Calculated properties

Sr2Sn (space group Pnma) / r²SCAN / vibrational free energy F_vib at T = 50 K 15 meV atom⁻¹ / vibrational free energy F_vib at T = 100 K 7 meV atom⁻¹ / vibrational free energy F_vib at T = 200 K -25 meV atom⁻¹ / vibrational free energy F_vib at T = 298 K -68 meV atom⁻¹ / vibrational free energy F_vib at T = 600 K -247 meV atom⁻¹ / vibrational free energy F_vib at T = 1000 K -544 meV atom⁻¹
SrCaZnSbAs (space group Cmc21) / r2SCAN+rVV10 / vibrational free energy F_vib at T = 50 K 24 meV atom⁻¹ / vibrational free energy F_vib at T = 100 K 19 meV atom⁻¹ / vibrational free energy F_vib at T = 200 K -4 meV atom⁻¹ / vibrational free energy F_vib at T = 298 K -39 meV atom⁻¹ / vibrational free energy F_vib at T = 600 K -189 meV atom⁻¹ / vibrational free energy F_vib at T = 1000 K -449 meV atom⁻¹
SrZn(OH)4·H2O (space group P-1) / r²SCAN / vibrational free energy F_vib at T = 50 K 172 meV atom⁻¹ / vibrational free energy F_vib at T = 100 K 171 meV atom⁻¹ / vibrational free energy F_vib at T = 200 K 163 meV atom⁻¹ / vibrational free energy F_vib at T = 298 K 149 meV atom⁻¹ / vibrational free energy F_vib at T = 600 K 79 meV atom⁻¹ / vibrational free energy F_vib at T = 1000 K -57 meV atom⁻¹
LiIn(CN2)2 (space group Pbcn) / r²SCAN / vibrational free energy F_vib at T = 50 K 103 meV atom⁻¹ / vibrational free energy F_vib at T = 100 K 102 meV atom⁻¹ / vibrational free energy F_vib at T = 200 K 93 meV atom⁻¹ / vibrational free energy F_vib at T = 298 K 78 meV atom⁻¹ / vibrational free energy F_vib at T = 600 K -1 meV atom⁻¹ / vibrational free energy F_vib at T = 1000 K -156 meV atom⁻¹
TiPd4Al5 (space group P4/mmm) / r²SCAN / vibrational free energy F_vib at T = 50 K 36 meV atom⁻¹ / vibrational free energy F_vib at T = 100 K 33 meV atom⁻¹ / vibrational free energy F_vib at T = 200 K 17 meV atom⁻¹ / vibrational free energy F_vib at T = 298 K -10 meV atom⁻¹ / vibrational free energy F_vib at T = 600 K -134 meV atom⁻¹ / vibrational free energy F_vib at T = 1000 K -357 meV atom⁻¹
Cu2ZnGeSe2S2 (space group Pmn21) / r²SCAN / vibrational free energy F_vib at T = 50 K 33 meV atom⁻¹ / vibrational free energy F_vib at T = 100 K 29 meV atom⁻¹ / vibrational free energy F_vib at T = 200 K 10 meV atom⁻¹ / vibrational free energy F_vib at T = 298 K -19 meV atom⁻¹ / vibrational free energy F_vib at T = 600 K -152 meV atom⁻¹ / vibrational free energy F_vib at T = 1000 K -387 meV atom⁻¹
Ba(IO3)2 (space group C2/c) / r²SCAN / vibrational free energy F_vib at T = 50 K 59 meV atom⁻¹ / vibrational free energy F_vib at T = 100 K 55 meV atom⁻¹ / vibrational free energy F_vib at T = 200 K 40 meV atom⁻¹ / vibrational free energy F_vib at T = 298 K 16 meV atom⁻¹ / vibrational free energy F_vib at T = 600 K -94 meV atom⁻¹ / vibrational free energy F_vib at T = 1000 K -295 meV atom⁻¹
NiAu2(NH3)2(CN)4 (space group C2/c) / r2SCAN+rVV10 / vibrational free energy F_vib at T = 50 K 164 meV atom⁻¹ / vibrational free energy F_vib at T = 100 K 162 meV atom⁻¹ / vibrational free energy F_vib at T = 200 K 151 meV atom⁻¹ / vibrational free energy F_vib at T = 298 K 134 meV atom⁻¹ / vibrational free energy F_vib at T = 600 K 53 meV atom⁻¹ / vibrational free energy F_vib at T = 1000 K -98 meV atom⁻¹